Relaxed structures from a DFT study of the gas-phase oxidative addition RhCl(PF3) + H2S → RhH(SH)Cl(PF3)

They can include metastable forms and fragments. Learned potentials proposed many of the starting structures.

A free molecule (1 Cl, 3 F, 2 H, 1 P, 1 Rh and 1 S atoms, singlet), relaxed in ωB97X-D3(BJ):
9
pbc="F F F"
Rh -0.324 -0.759 0.952
Cl -1.967 -0.216 2.413
F 1.414 1.694 0.221
P 0.12 0.939 -0.137
F 0.23 0.847 -1.671
F -0.899 2.094 -0.039
H -1.112 -1.099 -0.276
S 1.5 -1.625 -0.114
H 1.038 -1.875 -1.35

The reactants' complex (1 Cl, 3 F, 2 H, 1 P, 1 Rh and 1 S atoms, triplet), relaxed in ωB97X-D3(BJ):
9
pbc="F F F"
Rh -0.799 0.297 0.742
Cl -1.917 -0.432 2.641
F 0.89 2.742 -0.629
P 0.161 1.386 -0.897
F -0.686 1.823 -2.137
F 1.325 0.674 -1.673
S -0.038 -2.026 0.196
H -0.237 -2.495 1.44
H 1.299 -1.97 0.319
